Simulation summary

Q: What does HSE06+D3(BJ)//r2SCAN+rVV10 give for an individual vanadium atom on otherwise adsorbate-free silicon (100) with rows of buckled dimers forming a p(2×2) structure (remark: the same calculation in r2SCAN+rVV10 missed its lab check on metal adatoms; the adatom is metastable, as it's lower once it enters or rearranges the surface; it lies within the top layers, so is no ordinary adatom; D3's coefficients switch near this geometry; functionals disagree on its spin)?
A: The adsorption energy from the free atom (negative if bound) is -3.461 eV.

Q: What does DFT-PBEsol give for a single Zn adatom on Cu(111) (remark: the same calculation in r2SCAN+rVV10 missed its lab check on metal adatoms)?
A: The adsorption energy from the free atom (negative if bound) is -1.413 eV.

Task: estimate the r2SCAN+rVV10 result for one adsorbed Au atom on an Nb(100) substrate (remark: this method missed its lab check on metal adatoms).
Answer: adsorption energy from the free atom (negative if bound) -4.698 eV

Task: estimate the RPBE result for a single Cu adatom on Al(111) with Ir in a quarter of its top layer (remark: the same calculation in r2SCAN+rVV10 missed its lab check on metal adatoms; the adatom is metastable, as it's lower once it enters or rearranges the surface; the adatom is partly embedded, or the surface buckles under it; probably depends on the cell's size; the added element's arrangement is assumed).
Answer: adsorption energy from the free atom (negative if bound) -4.248 eV